First-principles data

## CsClF6 in R-3m
DFT-PBEsol results
elastic constant C33: 17.50 GPa
elastic constant C44: 4.82 GPa
Poisson's ratio (Hill average): 0.310
longitudinal speed of sound in a polycrystal: 2.245 km/s
transverse speed of sound in a polycrystal: 1.178 km/s
elastic Debye temperature: 148.8 K

## delafossite PdCoO2 in R-3m, +1.5% strain along the [1-100] axis, no transverse cell relaxation
hybrid DFT (HSE06) results
lowest optical phonon at the zone centre (negative if imaginary): 170.9 cm⁻¹

## Zr2CN4 in P-3m1
PET-MAD-S 1.6 (machine-learned potential) results
lowest optical phonon at the zone centre (negative if imaginary): 153.4 cm⁻¹

## C6N6O3 in P6_3/m, under 4 GPa pressure
HSE06+D3(BJ) results
lowest optical phonon at the zone centre (negative if imaginary): 84.62 cm⁻¹

## Ga3AlBAs5 in R3m
GFN1-xTB (tight binding) results
lowest optical phonon at the zone centre (negative if imaginary): 32.26 cm⁻¹

## RhCuAl3 in I4mm
mBEEF results
density of states within about 0.2 eV of the Fermi level: 0.330 states/eV per atom

## 3R-NbSe2 in R3m, +0.5% biaxial strain in the (0001) plane
GFN1-xTB (tight binding) results
remark: doubtful: it relaxed to a cell whose proportions differ from the given one's by over 8%; without LO-TO splitting
top optical phonon: 262 cm⁻¹

## MgBeAsH in P3m1, lattice fixed to that of MgBePH
MACE-MPA-0 (machine-learned potential) results
remark: without LO-TO splitting
top optical phonon: 1531 cm⁻¹

## barium hafnium iron oxide Ba2HfFeO6 in Fm-3m
SCAN results
net moment: 0.40 μB per atom

## ordered HgSe0.5Te0.5 in R3m, (11-20) plane strained biaxially by +4.5%
hybrid DFT (HSE06) results
calculated band gap: 0.00 eV

## titanium gold chloride TiAuCl6 in P-1
DFT (r2SCAN) results
net moment: 0.12 μB per atom

## La-Pt-Zn-Ag compound La2Pt4ZnAg3 in C222, (100) plane strained biaxially by -2%
DFT (r2SCAN) results
lattice constant a: 5.796 Å
lattice constant b: 12.58 Å
lattice constant c: 5.527 Å
density: 11.92 g/cm³
mean distance to the nearest neighbour: 2.727 Å
shortest distance from Zn to its first shell of neighbours: 2.609 Å